Calculated properties

Cd1 La3 Li2 Pd3 (Amm2) / DFT (PBEsol) / crystallographic density D<sub>x</sub> 7.195 g/cm^3 / average nearest-neighbor distance 2.853 Å / a-axis lattice constant 4.174 Å / lattice parameter b 12.81 Å / c lattice constant 7.444 Å / mean separation ⟨d⟩ between lithium and its 6 closest neighbors 2.848 Å
LaBi3Fe4O12 (Pm), neutral Bi vacancy (site 2 of 3), 40-atom cell / r2SCAN+rVV10 / total magnetization of the cell 37 μB / largest local magnetic moment (spin contribution) 3.833 μB